{"compound": "gaseous InCl2(OCH2CF3)", "system": "name: dichloro(2,2,2-trifluoroethoxo)indium", "method": "ωB97X-D3(BJ)", "shortest center-to-ligand In-Cl distance [Å]": 2.280, "longest center-to-ligand In–Cl distance [Å]": 2.294, "internuclear separation R(In–O) [Å]": 1.989, "∠Cl–In–Cl [deg]": 123, "minimum Cl-In-O angle [deg]": 117, "∠(Cl–In–O)_max [deg]": 120}